Calculated properties

Formula & System & Functional & Remark & Result \\
\hline
bare Ir(111) & band of the skeletal bend at N bonded to two C and two Ir (mixed with the antisymmetric Ir-N stretch of N bonded to two C and two Ir; skeletal bend at Ir bonded to 9 Ir and N; the 2nd highest in wavenumber of 3 such; one mode per cell) at the reacting site before the step SiMe3* → SiMe2* + Me* (earlier: SiMe3(NMe2) dissociates at its bond to NMe2), 1.0 nm² cell & DFT-PBEsol & not checked against measurements & IR intensity per cell from the dynamic dipole normal to the surface 0.0 km/mol \\
β-Si$_{3}$N$_{4}$(0001) functionalized with NH$_{2}$ at 6.0/nm² and NH at 6.0/nm² & band of the bend of NH bonded to two Si (the lower in wavenumber of 2 such; one mode per cell) at the reacting site before the step N-H* + SiMe3Cl → N-SiMe2Cl* + CH4, cell area 1.5 nm² & DFT-PBEsol & not checked against measurements; less sure, as it couples to atoms that were held; rough, from few k-points & per-cell infrared absorption intensity summed over x and y in the surface plane 11 km/mol \\
α-cristobalite SiO$_{2}$(101) surface with 4.9 single silanol groups per nm² & band of the O-H stretch of weakly hydrogen-bonded OH bonded to Hf and Si (one mode per cell) at the reacting site after the step In-O-H* + HfCl4 → In-O-HfCl3* + HCl (earlier: InMe3 binds at O-H and loses Me as CH4, then H2O replaces the grafted group's Me with OH, releasing CH4 (twice)), cell area 1.6 nm² & r²SCAN+rVV10 & not checked against measurements; the product may have lower forms & IR intensity per cell from the dynamic dipole normal to the surface 4.5 km/mol \\
pristine Mo(110) & band of the antisymmetric Si-C stretch of CH3 bonded to Mo and Si (one mode per cell) at the reacting site before the step Cl* + SiMe3* → SiMe3Cl (earlier: SiMe3Cl dissociates at its bond to Cl), cell area 1.1 nm² & r²SCAN+rVV10 & not checked against measurements & IR intensity per cell from the dynamic dipole normal to the surface 0.0 km/mol \\
(10$\bar{1}$0) face of AlN whose topmost Al atoms each carry one NH$_{2}$ and whose topmost N atoms each carry one H & band of the N-H stretch of hydrogen-bonded NH2 bonded to Al (one mode per cell) at the reacting site before the step N-H* + N-Hf(NH2)3* → (N)2Hf(NH2)2* + NH3 (earlier: HfCl4 binds at N-H and loses Cl as HCl, then NH3 replaces the grafted group's Cl with NH2, releasing HCl (three times)), cell area 0.9 nm² & rev-vdW-DF2 & not checked against measurements & IR intensity per cell from the dynamic dipole normal to the surface 0.7 km/mol \\
pristine Al(111) & band of the Al-Cl stretch of Cl bonded to Al and Mo (2 modes per cell) at the reacting site after the step MoCl5 → MoCl4* + Cl*, cell area 1.1 nm² & DFT-PBEsol & not checked against measurements; the product may have lower forms & IR intensity per cell from the dynamic dipole normal to the surface 11 km/mol \\
OH/Si(111) at 1 ML coverage (one OH atop each surface Si) & band of the O-H stretch of hydrogen-bonded OH bonded to Si (2 modes per cell) at the reacting site after the step O-H* + MoO2Cl2 → O-MoO2Cl* + HCl, cell area 1.2 nm² & rev-vdW-DF2 & not checked against measurements; an idealized termination; the product may have lower forms & IR intensity per cell from the dynamic dipole normal to the surface 91 km/mol \\
HfO$_{2}$ (amorphous, surface OH: 6.7 nm⁻²) & band of the bend of OH bonded to Hf (one mode per cell) at the reacting site before the step O-H* + HfCl4 → O-HfCl3* + HCl, cell area 1.2 nm² & rev-vdW-DF2 & not checked against measurements; one small patch, and a learned potential made the glass & IR intensity per cell from the dynamic dipole normal to the surface 9.7 km/mol \\
hydroxylated α-Al$_{2}$O$_{3}$(0001) (15.3 bridging OH/nm²) & band of the bend of CH bonded to two C (mixed with the skeletal bend at C bonded to two C and Si; the 8th highest in wavenumber of 9 such; one mode per cell) at the reacting site after the step O-H* + SiPh(OMe)3 → O-SiPh(OMe)2* + MeOH, cell area 1.4 nm² & DFT-PBEsol & not checked against measurements; the product may have lower forms; rough, from few k-points & per-cell infrared absorption intensity summed over x and y in the surface plane 9.7 km/mol \\
InGaZnO$_{4}$ (amorphous, surface OH: 6.9 nm⁻²) & band of the skeletal bend at Al bonded to C and three O (mixed with the Ga-O stretch of O bonded to Al, Ga and Zn; the higher in wavenumber of 2 such; one mode per cell) at the reacting site before the step O-AlMe(OiPr)* + H2O → O-Al(OH)(OiPr)* + CH4 (earlier: AlMe2(OiPr) monomer binds at O-H and loses Me as CH4), cell area 1.2 nm² & DFT-PBEsol & not checked against measurements; one small patch, and a learned potential made the glass; less sure, as it couples to atoms that were held; rough, from few k-points & per-cell infrared absorption intensity summed over x and y in the surface plane 43 km/mol \\
H-saturated Ge(100)-2×1 (two H per dimer, one on each Ge) & band of the N-C stretch of CH2 bonded to C and N (mixed with the N-C stretch of CH3 bonded to N; the higher in wavenumber of 2 such; one mode per cell) at the reacting site after the step Ge-H* + Hf(NEtMe)4 → Ge-NEtMe* + HfH(NEtMe)3, cell area 1.3 nm² & DFT-PBEsol & not checked against measurements; the product may have lower forms; rough, from few k-points & per-cell infrared absorption intensity summed over x and y in the surface plane 180 km/mol \\
pristine Rh(111) & band of the symmetric C-H stretch of CH2 bonded to C and Rh (mixed with the antisymmetric C-H stretch of CH3 bonded to C; symmetric C-H stretch of CH3 bonded to C; one mode per cell) at the reacting site after the step ZnEt2 → ZnEt* + Et*, cell area 1.0 nm² & r²SCAN+rVV10 & not checked against measurements; the product may have lower forms & IR intensity per cell from the dynamic dipole normal to the surface 5.1 km/mol \\